Compound; Space group; Functional; Result
TlAc2CoO6; P4mm; r²SCAN+U; "electric field gradient Vzz at Ac 26.0 ×10²¹ V/m²; EFG asymmetry (Ac) 0.09"
Ba2CuWO6; I4/mmm; r²SCAN+U; formation energy per atom -2.50 eV per atom
Ca6RhAg2; P-62m; r2SCAN; "unscreened plasma frequency 2.65 eV; RMS Fermi velocity 4.22 ×10⁵ m/s; product of resistivity and mean free path 32.4 ×10⁻¹⁶ Ω m²; lowest plasma frequency ωp 2.60 eV; maximum plasma energy ħω_p 2.77 eV; ρ0λ along the best axis 27.5 ×10⁻¹⁶ Ω m²"
C24H20N2O10Pb2; P-1; r²SCAN+rVV10; "C24 2.0 GPa; C25 7.1 GPa; C26 -0.7 GPa; C34 2.3 GPa; C35 -3.5 GPa; C36 -2.2 GPa"